Computed values

compound; space group; case; method; remark; result
GaAs; F-43m; C on As's site at the extrinsic stacking fault on (111), charge -1; r2SCAN (VASP); "not checked against measurements; uncertain by about 0.005 eV from the potential step across the fault"; "dopant segregation energy at the site closest to the fault plane, taken from the side of the polar fault with the lower dopant energy, negative values meaning segregation is favored 0.025 eV; minimum segregation energy over sites near the planar fault, for the side of the polar fault on which the defect has the lower energy, negative if bound to the fault 0.019 eV"
N on O's site in amorphous In-Ga-Zn oxide (In:Ga:Zn = 4:1:1); -; mean over sites; r²SCAN; "a learned potential made the glass; not checked against measurements, and a related check on crystals missed; a single hole may be bound too weakly"; "(+1/0) charge transition level below the CBM 0.51 eV; (0/−1) charge transition level below the CBM 0.16 eV; (+1/0) charge transition level above the VBM 0.67 eV; (0/−1) charge transition level above the VBM 1.03 eV"
alpha-gallium mononitride; -; B(Ga) center, charge +1, spin 1/2, about C3v symmetry, nucleus: Ga with 4 N at 1.95 Å, 2.96 Å from the atom with the most spin; PBEsol on HSE06 geometries; -; "⁶⁹Ga nuclear quadrupole coupling eQV_zz/h 0.62 MHz; spin-up minus spin-down electron count in the atom's Voronoi cell -0.002 electrons"
H interstitial near the Al₂O₃/4H-SiC(0001) interface; -; 1.2 Å into the amorphous Al2O3 from interface 1, the Si face, (0001), of 4H-SiC against Al2O3, bonded to 1 O at charge +1, bonded to 2 Al at charge -1; TASK; "one site in one model; shallow levels aren't counted; includes a wider rearrangement of the stack; its depth differs with its charge"; "q(EF = E_VBM), 4H-SiC 1 e; stable charge state at the CBM of 4H-SiC -1 e"
(501)[010] STGB in β-Sn; -; -; RPBE; "the same calculation in r2SCAN missed its lab check; a lower structure may exist; may depend on the cell's size; sensitive to the k-points"; GB energy 0.143 J m⁻²
gas-phase reaction e + TeO₂Cl → TeOCl + O⁺ + 2e; -; -; r2SCAN-D4//ωB97X-D3(BJ); not checked against measurements; reaction threshold energy from thermochemistry at 0 K 16.23 eV
single O atom interacting with a perfect free-standing graphene monolayer; -; -; HSE06-D3(BJ) on r2SCAN+rVV10 geometries; "r2SCAN+rVV10 missed the one such barrier measured; bonds of the sheet break open; the atom probably desorbs more easily than it passes; partly strain, at r2SCAN+rVV10's lattice constant"; penetration barrier through the sheet from the landing site 5.25 eV
low-density non-crystalline InGaZnO₄ (mass density 5.53 g/cm³); -; O atom (neighbours Ga at 1.85 Å (which has 4 O), Zn at 1.89 Å (4 O), In at 2.10 Å (5 O)), defect-free quenched configuration #3; HSE06 ΔSCF on r2SCAN geometries; "not checked against measurements; a learned potential made the glass"; XPS chemical shift ΔEb of the O 1s level relative to its mean in the defect-free film -0.20 eV
TaP; I41md; free-standing 0.66 nm thick (100) film, 4 atomic layers, 300 K, current along [001]; PBEsol + non-self-consistent spin-orbit coupling on rescaled r2SCAN geometries; not checked against measurements; "Sharvin conductance per unit width with EF shifted by -0.2 eV 1.53 G₀/nm; Sharvin conductance per unit width with EF shifted by -0.1 eV 1.25 G₀/nm; Sharvin conductance per unit width with EF shifted by +0.1 eV 2.29 G₀/nm; Sharvin conductance per unit width with EF shifted by +0.2 eV 2.68 G₀/nm"
H₃PO₄-mediated Ga–As bond scission in the GaAs model cluster Ga(OH)₂(H₂O)-AsH₂ in water; -; no further explicit waters, etchant at 1 mol/L, a path on which the metal first binds the new group; LC-ωPBE-D3(BJ)/SMD//B3LYP-D4; "this method missed its lab check; includes the metal's uptake of water; the metal may hold too few waters"; "free energy of the pre-reaction complex with respect to the isolated reactants at 25 °C -32.7 kJ mol⁻¹; Gibbs free energy of the first transition state (Ga-O bond formation) relative to the separated reactants at 25 °C 1.4 kJ mol⁻¹; free-energy difference at 25 °C (first intermediate, with the bond intact and a non-water entering group attached to the metal, minus separated reactants) -50.9 kJ mol⁻¹; free energy of the second transition state (3 hydrogen transfers) with respect to the isolated reactants at 25 °C 6.5 kJ mol⁻¹; ΔG(separated reactants → Int2) at 25 °C, with the bond still intact and a new ligand other than water on the metal -39.9 kJ mol⁻¹; G_rel of the product complex (25 °C, reference: infinitely separated reactants) -26.4 kJ mol⁻¹"
layered hexagonal (held flat) ZnO with Ca on 4.17% of the cation sites; -; stress-free, one quasi-random Zn46Ca2O48 cell; HSE06 on r2SCAN+rVV10 geometries; this method missed its lab check; theoretical band gap Eg (counting any defect levels) 2.78 eV
gas-phase reaction Pt(CO)3(PH3) → Pt(CO)2(PH3) + CO; -; -; a collision-limit estimate on ωB97M(2)//PBE0-D3(BJ); not checked against measurements; "log10 of the upper limit to the high-pressure-limit rate constant (s⁻¹) at 200 °C 11.5; log10 of the upper limit to the high-pressure-limit rate constant (s⁻¹) at 300 °C 12.8"
parallel bilayer of GaSe in AbbA AbbA stacking; -; atomic planes listed from the bottom, A/B/C for anions and a/b/c for cations; HSE06-D3(BJ) on r2SCAN+rVV10 geometries; "not checked against measurements; sensitive to the layer spacing, which this method didn't relax"; E_rel (reference: AbbA BccB stacking) 106.00 meV per unit cell
nitrogen-on-oxygen substitutional defect in amorphous indium-gallium-zinc oxide (In:Ga:Zn molar ratio of 1:1:2); -; O site originally coordinated by three Zn at 1.96, 1.97 and 2.12 Å and one In at 2.17 Å; HSE06 (relaxed in HSE06); "a learned potential made the glass; not checked against measurements, and a related check on crystals missed; one site in one model"; effective Hubbard correlation energy U of the defect 0.89 eV
initially bare bixbyite Y2O3(111), after adsorbing 9.3 HCl per nm²; -; 1.94 nm² cell; r2SCAN+rVV10; "a rebuilt layer, which a real surface needn't reach; from a provisional projection"; "⟨ICOHP⟩ of intact O–Y back bonds before modification (lifted surface O bearing 2 added H) -4.81 eV; avg. intact O-Y back-bond ICOHP (after modification, lifted surface O bonded to 2 added H) -3.26 eV"
dissociation step *CHCH₂CCCH → *CH₂CCCH + *CH on the (211) facet of Rh; -; -; harmonic transition-state theory on optB88-vdW//rev-vdW-DF2; the same calculation in rev-vdW-DF2 missed its lab check on barriers; "log10 of the forward rate constant in s⁻¹ at 200 °C 5.2; log10 of the forward rate constant in s⁻¹ at 300 °C 6.6; log10 of the forward rate constant in s⁻¹ at 400 °C 7.6; log10 kb (s⁻¹ per site, unit coverages) at 300 °C 1.2"